Computed values

## Al1 Ru1 (Pm3̄m, #221), helium trapped by the aluminum vacancy, 7 Al and 7 Ru neighbouring He, after migration of one Ru from its own sublattice to that of Al
r2SCAN+rVV10 on rescaled r2SCAN geometries results
remark: not checked against measurements; the lone vacancy reconstructs, with one Ru atom moved from its own site to a site of Al
ZPE-uncorrected E_bind(He_i–vacancy) with attraction taken as positive: 3.03 eV
He–vacancy binding energy (relative to interstitial He, positive for attraction, with r2SCAN ZPE correction): 3.05 eV

## Rh (Fm-3m), He trapped at a vacancy, He next to 12 Rh
r2SCAN+rVV10 on rescaled r2SCAN geometries results
remark: not checked against measurements
ZPE-uncorrected E_bind(He_i–vacancy) with attraction taken as positive: 3.67 eV
He–vacancy binding energy (relative to interstitial He, positive for attraction, with r2SCAN ZPE correction): 3.68 eV

## Al3 Sc1 (Pm3̄m, #221), helium trapped by the aluminum vacancy, He coordinated by 8 Al and 4 Sc
PBEsol on rescaled r2SCAN geometries results
remark: not checked against measurements
ZPE-uncorrected E_bind(He_i–vacancy) with attraction taken as positive: 1.54 eV
He–vacancy binding energy (relative to interstitial He, positive for attraction, with r2SCAN ZPE correction): 1.58 eV